{"compound": "Ru(EtCp)2 adsorbed on bare TiN(111), ending in Ti", "system": "coverage 0.68 per nm², reacted: split into RuC14H16 (on Ti) and 2 × H (on Ti), 3 Ru-C and 3 C-H bonds opened and 1 Ru-H bond formed", "method": "r2SCAN+rVV10", "remark": "this method missed its lab check; the slab's magnetism is unchecked; the slab's magnetism is probably much exaggerated; other products may be lower", "E_ads for reactive adsorption from the gas phase (negative if exothermic) [eV]": -7.19}
{"compound": "elementary reaction ZrI4(ads) + SiCl3(ads) → ZrI3(ads) + SiCl3I(ads) on the Si-terminated (021) surface of ZrSi2 in the c < a < b setting", "method": "rev-vdW-DF2", "remark": "this method missed its lab check; only an estimate, as no saddle converged", "activation energy relative to the separately adsorbed reactants [eV]": 0.88}